Calculated properties

With LDA, we obtain for MgLi₂ in Fd3̄m (remark: without LO-TO splitting) a highest-frequency Γ mode without LO–TO splitting of 546 cm⁻¹.
With r2SCAN, we obtain for MnCoNi in I4mm a total magnetic moment per atom of 0.00 Bohr magnetons per atom.
Calculations on ordered InP₀.₅Sb₀.₅ in R3̄m (+3% biaxial strain in the (0001) plane) with LAK yield a calculated band-gap energy of 0.00 eV.
Calculations on ScYAlN₃ in P3m1 (on the lattice of ScInAlN3) with PBEsol yield an incompressibility of 247 GPa.